First-principles data

r²SCAN gives Sr2N2Cl (space group No. 15) an average distance from Sr to its 5 nearest neighbors of 2.628 Å.